Simulation summary

## reaction WCl$_5$* + H* → WCl$_4$* + HCl* on Si-terminated tetragonal WSi$_2$(112) precovered with 7.2 H per nm², 1.24 nm² of surface per periodic cell
rev-vdW-DF2 results
remark: the layer rearranges into a higher form than its reference, and a lower one may exist; the barrier may be too low, as DFT didn't follow the whole path; DFT didn't follow the whole path
tungsten-chlorine distance in the activated complex (bond being broken): 2.67 Å
Cl-H bond length in the transition state (forming bond): 1.41 Å
rigid-slab imaginary frequency at the first-order saddle point, given as a positive number: 145 cm⁻¹
Bader charge on the adsorbate in the transition state (net): -0.67 e
ΔZPE‡ (forward): -0.09 eV